Computed values

Task: estimate the PBE+U result for Li₄Ti₃V₂O₁₂ in P-3, No. 147.
Answer: largest local spin magnetic moment μ_spin 1.000 μ_B

Task: estimate the DFT-PBE result for K₃GaSe₃ in P2₁/c, No. 14 (biaxial ε∥ = -3%, (010) plane).
Answer: CBM effective mass 0.30 m₀

Task: estimate the DFT (LDA) result for zirconium silicon telluride in P4/nmm, No. 129.
Answer: lowest Γ-point phonon frequency excluding acoustic modes (imaginary reported as negative) 86.36 cm^-1

Q: What does AM05 give for Ir3Ge7-type trimolybdenum heptaantimonide (P = 1 GPa) (remark: doubtful)?
A: The density of states within about 0.4 eV of the Fermi energy is 0.719 states/eV per atom.

Task: estimate the DFT-r2SCAN result for ScIn₂GaO₆ in R3, No. 146 (remark: doubtful: it includes the strain energy of another functional's geometry).
Answer: formation energy per atom -2.4 eV/atom

Task: estimate the DFT-PBEsol result for HfV3O8 in Pmmm (+1.5% biaxial strain in the (001) plane).
Answer: lattice constant a 3.002 angstrom, cell length b 6.628 angstrom, c lattice constant 6.504 angstrom, ρ 5.893 g/cm^3, mean nearest-neighbor separation 1.954 angstrom and minimum distance from V to its nearest neighbors 1.915 angstrom

Q: What does DFT-PBE give for Cu2InAlO4 in P-3m1 (remark: without LO-TO splitting)?
A: The ω_max(Γ) is 719 cm^-1.

Q: What does optB88-vdW give for In₄TeSeS₂ in P3m1, No. 156?
A: The calculated band gap Eg is 0.2 eV.

Task: estimate the GFN1-xTB (tight binding) result for W2Mo2S5Se3 in Cm.
Answer: CBM effective mass 0.87 m₀

Q: What does DFT-PBEsol give for NaCO2 in P21/c (+1% uniaxial strain along [010])?
A: The total energy per atom referenced to zero strain is 0.240 meV/atom and the longitudinal stress in uniaxial tension (+) or compression (−) is 0.769 GPa.

Q: What does r2SCAN+D3(BJ) give for ordered Ge₀.₅Si₀.₅O₂ in P-6m2, No. 187?
A: The formation energy per atom is -2.3 eV/atom.

Task: estimate the DFT-r2SCAN result for B₃N₂P in Imm2, No. 44 (uniaxial [100] strain of +0.8%).
Answer: lattice constant a 2.810 angstrom, cell length b 8.420 angstrom, c lattice constant 3.942 angstrom, ρ 3.255 g/cm^3, mean nearest-neighbor separation 1.642 angstrom and minimum distance from N to its nearest neighbors 1.593 angstrom